Simulation summary

At the r²SCAN level, rhombohedral Sr3Ta4O12F2 in No. 166 shows an electron band mass of 0.89 m0.